Simulation summary

compound & system & theory & remark & absorption-edge blueshift [eV] & optical effective mass of the valence-band holes [mₑ] & bare free-carrier plasmon energy [eV] \\
\hline
ZnSe (F-43m) with a substitutional phosphorus concentration of 1.4×10²¹ cm⁻³ (6.25% of the selenium sublattice) & periodic dopants in the neutral charge state, lattice vectors of the r2SCAN-relaxed undoped host, spin-orbit effects omitted & r2SCAN meta-GGA & the same calculation in HSE06 missed its lab check & 0.344 & 0.702 & 1.64 \\